Simulation summary

With r2SCAN+U, we obtain for BaBe2CoF8 (C2/m) a magnetic moment per atom of 0.2 Bohr magnetons per atom.
Calculations on Ba$_{3}$Fe$_{2}$GaO$_{9}$ (P$\bar{3}$m1) with r2SCAN+U yield an average net Bader charge per Ba atom of 1.59 e, an average net Bader charge per Fe atom of 1.94 e, an average net Bader charge per Ga atom of 1.97 e and an average net Bader charge per O atom of -1.18 e.